{"formula": "Ru3Co2Rh3", "sg": "Pmm2", "case": "at 5 GPa", "xc": "DFT-PBEsol", "lattice parameter a [Å]": 2.644, "cell parameter along the b axis [Å]": 4.160, "length of lattice vector c [Å]": 9.083, "ρ [g cm⁻³]": 12.13, "mean distance to the closest neighbouring atom [Å]": 2.564, "shortest Ru nearest-neighbour distance [Å]": 2.542}